First-principles data

Formula & Space group & System & Method & Result & measured \\
\hline
hexagonal BeO & P63/m & - & r2SCAN meta-GGA & Voigt–Reuss–Hill shear modulus 105.1 GPa; E_VRH 263.4 GPa; energy relative to the P42/mnm phase 55.11 meV per atom; Voigt-Reuss-Hill Poisson ratio ν_VRH 0.253; longitudinal sound velocity vl (polycrystalline) 11.15 km/s & BeO (P63mc): shear modulus = 161.8 GPa (polycrystal, 298 K), Young's modulus = 350 GPa (ceramic, 99.5% BeO); BeO (bromellite, P63mc): longitudinal speed of sound = 12.05 km/s (polycrystal, 298 K, ultrasonic interferometry); BeO (hexagonal, P63mc): Poisson's ratio = 0.26 (ceramic, 99.5% pure) \\
Sc2PbTiO6 & R3 & +3.6% biaxial strain in the (0001) plane & DFT (PBEsol) & low-frequency dielectric constant 40.7 & - \\